Calculated properties

## FeWN2 (P63/mmc)
r2SCAN meta-GGA results
formation enthalpy: -0.4 eV per atom

## CeIr2 (Fd-3m)
r2SCAN meta-GGA results
shear elastic modulus: 77.2 GPa
Young's modulus: 206 GPa

## orthorhombic ZrCoSi (Pnma)
r2SCAN meta-GGA results
incompressibility: 165 GPa

## tetragonal Sr$_2$FeOsO$_6$ (P4/mmm)
r2SCAN+U results
calculated VBM–CBM gap: 0.6 eV

## ScTiCo2 (Fm-3m), (110) surface
r2SCAN meta-GGA results
E$_{vac}$ − E$_F$: 4.1 eV

## orthorhombic MnWI$_5$ (C222$_1$)
r2SCAN+U+rVV10 results
calculated lowest direct bandgap: 2.78 eV

## orthorhombic potassium cadmium trichloride (Pnma)
HSE06 hybrid DFT results
calculated VBM–CBM gap: 5.1 eV

## monoclinic BiCdSe$_2$I (C2/m)
HSE06 hybrid DFT results
calculated VBM–CBM gap: 2.0 eV

## RbMn2AlO6 (P-31c)
r2SCAN+rVV10 results
formation enthalpy: -2.4 eV per atom

## triclinic Li$_5$N$_2$H$_2$(NH$_2$) (P1)
DFT (PBE) results
calculated lowest direct bandgap: 2.21 eV

## CaFeO(BO3) (Pm)
r2SCAN meta-GGA results
formation enthalpy: -2.5 eV per atom

## orthorhombic TiTaN$_3$ (Cmcm)
a learned potential, which relaxed it where DFT didn't results
volume after relaxation with a machine-learning potential only: 10.19 Å^3/atom
formation energy after relaxation with a machine-learned potential only: -1.106 eV per atom
energy above hull after MLIP-only relaxation: 184 meV atom⁻¹